alpha-Al2O3 (R-3c), Y on Al's site next to interstitial H, charge 0, spin 1/2, about C1 symmetry, nucleus: O with 4 Al at 1.85 to 1.98 Å and 1 H at 2.06 Å, 2.06 Å from the atom with the most spin
functional: DD-PBE0 on HSE06 geometries
remark: this charge is never the stable one
Fermi contact hyperfine coupling a_iso of ¹⁷O: -39.2 MHz
¹⁷O anisotropic hfi parameter (A∥ − a)/2: -8.96 MHz
¹⁷O quadrupole coupling constant: 2.27 MHz
net spin within the atom's Voronoi cell: 0.048 electrons

monoclinic ZrO2 (P21/c), Si on Zr's site next to a vacancy of O, charge -1, spin 1/2, on the O site with 3 Zr at a mean 2.09 Å, about C1 symmetry, nucleus: O with 3 Zr at 2.06 to 2.12 Å, 2.89 Å from the atom with the most spin
functional: PBEsol on HSE06 geometries
Fermi contact hyperfine coupling a_iso of ¹⁷O: -28.2 MHz
¹⁷O anisotropic hfi parameter (A∥ − a)/2: -2.99 MHz
¹⁷O quadrupole coupling constant: 0.79 MHz
net spin within the atom's Voronoi cell: 0.037 electrons

polar orthorhombic HfO₂ (Pca2₁, #29), Hᵢ-Sr(Hf) pair, charge 0, spin 1/2, about C1 symmetry, nucleus: O with 1 O at 2.06 Å and 4 Hf at 2.18 to 2.32 Å, 2.06 Å from the atom with the most spin
functional: HSE06
remark: this charge is never the stable one; the electron may be partly the host's own
Fermi contact hyperfine coupling a_iso of ¹⁷O: -79.3 MHz
¹⁷O anisotropic hfi parameter (A∥ − a)/2: -59.5 MHz
¹⁷O quadrupole coupling constant: -5.51 MHz
η: 0.30
net spin within the atom's Voronoi cell: 0.359 electrons
PAW-sphere s spin population of the atom: 0.012 electrons